DFT results

With HSEsol, we obtain for Cs4Sb2I3Cl9 (#8) a formation energy of -1.36 eV/atom.
With r²SCAN+rVV10, we obtain for BaMo3Te3 (#176) a formation energy of -0.73 eV/atom.